Calculated properties

PbSiC2 [I-42d] by r2SCAN → net moment 0.0 μB/atom
β-eucryptite (LiAlSiO$_{4}$) [P6$_{4}$22] by r2SCAN → net moment 0.0 μB/atom
As7 Se18 Tb19 [P1] by r2SCAN+rVV10 (remark: 4f moments left out) → net moment 0.0 μB/atom
cesium silver iodide (CsAg$_{2}$I$_{3}$) [Cmcm] by r2SCAN → net moment 0.0 μB/atom
Al12 Co16 Li1 Na1 Si4 Sr4 [P4mm] by r2SCAN → net moment 0.0 μB/atom
ordered TiGe$_{0.5}$Si$_{0.5}$ [Pmn2$_{1}$] by r2SCAN → net moment 0.0 μB/atom
tantalum nitride (TaN) [I4$_{1}$md] by r2SCAN → net moment 0.0 μB/atom
silver gold antimonide (Ag$_{2}$AuSb) [Cmcm] by r2SCAN → net moment 0.0 μB/atom
silver technetium oxide (AgTcO$_{4}$) [I4$_{1}$/amd] by r2SCAN → net moment 0.0 μB/atom
Fe-Pt-Ga compound Fe$_{4}$Pt$_{3}$Ga [I4/mmm] by r2SCAN → net moment 1.6 μB/atom
K3W2O7 [I4/mmm] by r2SCAN → net moment 0.0 μB/atom
Pt-Cu-Ag compound Pt$_{3}$CuAg$_{2}$ [P$\bar{3}$m1] by r2SCAN+rVV10 → net moment 0.0 μB/atom
LiMgVO4 [Cmcm] by r2SCAN+rVV10 → net moment 0.0 μB/atom
cesium beryllium iodide (Cs$_{2}$BeI$_{4}$) [P2$_{1}$/m] by r2SCAN+rVV10 → net moment 0.0 μB/atom
AcSn3 [I4/mmm] by r2SCAN → net moment 0.0 μB/atom
lanthanum zinc nickel oxide (La$_{2}$ZnNiO$_{6}$) [P2$_{1}$/c] by HSEsol → net moment 0.0 μB/atom
Ti-Co-Al compound Ti$_{2}$CoAl$_{3}$ [Pmm2] by r2SCAN (remark: the magnetic order is undecided) → net moment 0.0 μB/atom
protactinium cobalt hydride (PaCo$_{5}$H$_{2}$) [Cmmm] by r2SCAN → net moment 0.8 μB/atom
Ac-Pd-Tl compound AcPdTl [P6$_{3}$/mmc] by r2SCAN → net moment 0.0 μB/atom
hafnium zirconium carbide (HfZr$_{4}$C$_{4}$) [I4/m] by r2SCAN → net moment 0.0 μB/atom
calcium yttrium nitride (CaY$_{4}$N$_{4}$) [P2/m] by r2SCAN (remark: the magnetic order is undecided) → net moment 0.1 μB/atom
CsTaF6 [R-3m] by r2SCAN → net moment 0.0 μB/atom
Ta4CrSi3 [I4/mcm] by r2SCAN → net moment 0.0 μB/atom
Y2ZrC2 [P-3m1] by r2SCAN (remark: the magnetic order is undecided) → net moment 0.1 μB/atom
bismuth zinc fluoride (BiZnF$_{7}$) [Imma] by r2SCAN+rVV10 → net moment 0.0 μB/atom
potassium niobium sulfide (KNbS$_{2}$) [P6$_{3}$/mmc] by r2SCAN → net moment 0.0 μB/atom
As2 Cd2 Se3 Sr4 [P6$_{3}$/mmc] by r2SCAN+rVV10 → net moment 0.0 μB/atom
thallium copper telluride (TlCu$_{2}$Te$_{2}$) [I4/mmm] by r2SCAN → net moment 0.0 μB/atom
TaNiB [Pnma] by r2SCAN → net moment 0.0 μB/atom
dysprosium oxide (Dy$_{2}$O$_{3}$) [R$\bar{3}$m] by PBEsol (remark: 4f moments left out) → net moment 0.0 μB/atom
Y-Zr-Re-Os compound YZrRe$_{3}$Os [P6$_{3}$mc] by r2SCAN → net moment 0.0 μB/atom
Sr2CoGeO6 [P4/mmm] by r2SCAN → net moment 0.0 μB/atom